{"compound": "La6Mg2CO", "space_group": "#225", "method": "DFT (r2SCAN)", "enthalpy of formation [eV per atom]": -0.8}
{"compound": "Cs3Ag2PdCl9", "space_group": "#164", "method": "r2SCAN+rVV10", "average Bader volume per Cs atom [Å3]": 34.3, "average Bader volume per Ag atom [Å3]": 16.6, "average Bader volume per Pd atom [Å3]": 13.9, "average Bader volume per Cl atom [Å3]": 26.9}
{"compound": "RaZn2Si2O7", "space_group": "#63", "method": "DFT (r2SCAN)", "energy separation between the two highest valence bands [eV]": 0.20}
{"compound": "NaV2AsO8", "space_group": "#12", "method": "hybrid DFT (HSE06)", "calculated minimum direct energy gap [eV]": 4.33, "calculated E_gap with SO coupling [eV]": 3.99}
{"compound": "VFeBeAl", "space_group": "#216", "method": "r2SCAN+SOC", "SOC-induced valence-band spin splitting [meV]": 23, "spin splitting of the conduction band [meV]": 0.00}
{"compound": "Cs3Pt2O4", "space_group": "Cmcm", "method": "r2SCAN shifted to the HSE06 gap", "refractive index at 589 nm for light polarized along a": 2.18, "index of refraction for b-polarized light (589 nm)": 1.89, "refractive index n_c at 589 nm": 0.02}
{"compound": "TiV6Al2", "space_group": "#12", "method": "DFT (r2SCAN)", "bulk resistivity times mean free path along the axis where the product is largest [×10⁻¹⁶ Ω m²]": 47.3}
{"compound": "Ba2Rh3O8", "space_group": "#12", "method": "DFT (r2SCAN)", "electron effective mass m_e* at 2° from a [m₀]": 5.9, "electron effective mass m_e* along the b direction [m₀]": 7.2, "electron effective mass at 2° from the normal to the ab plane [m₀]": 12}